Simulation summary

According to Stillinger-Weber (force field), Cd3Zn3S4Se2 (C2) has a lowest zone-center optical phonon frequency (negative if imaginary) of 95.72 cm-1.
According to HSE12s, a PtCoGe(11-20) slab (P3m1) (8.1 Å thick) has a calculated band gap of 0.00 eV.
According to DFT-r2SCAN, Hf6Ga2N (Fm-3m) has an electronic DOS in a window of about ±0.4 eV centered on the Fermi energy of 0.714 states/eV per atom.
According to HSEsol, Sc3SiSe2 (C2/c) has an electronic DOS in a window of about ±0.4 eV centered on the Fermi energy of 0.260 states/eV per atom.